dolomite-type CoCaC2O6, point defect v_Co (q = 0), 40-atom cell, chemical potentials of the pure elements by HSE06 (remark: doubtful: it includes the strain energy of another functional's geometry) => formation enthalpy 6.6 eV
Y2SrS3 [P-3m1], (11-20) surface, 5.9 Å thick by PBEsol => surface energy per unit area 1.1 J m⁻²
AlAgPdHf [F-43m] by MS-PBEl => mean density of states in a window of roughly ±0.2 eV centred on EF 0.392 states/eV per atom, average vF 5.386 10⁵ m/s
MgInBr3 [Pnma] by PET-OMAD-S (machine-learned potential) => formation energy from the elements -1.3 eV/atom
InAg2MgBa [I-4m2], (100) surface, 6.8 Å thick by HSE06 (remark: doubtful: it includes the strain energy of another functional's geometry) => surface energy per unit area 0.6 J m⁻²
hexagonal silver nickelate [P63/mmc], point defect Cd_Ag, 1 in every 8 substituted by r2SCAN => cell parameter a 2.940 angstrom, unit cell dimension c 12.20 angstrom, average of the 2 shortest interatomic distances from the doping site 2.073 angstrom, lattice volume change on a per-atom basis 0.918 %
stannite-type copper cadmium tin selenide, point defect Hf_Sn, 1 in every 4 substituted by SCAN+rVV10 (remark: doubtful: it includes the strain energy of another functional's geometry) => ΔE_sub -2.2 eV
Au3AgO6 [P1] by SevenNet-l3i5 (machine-learned potential) => transverse acoustic velocity vT in polycrystalline form 1.828 km/s, θD from elastic constants 252.3 K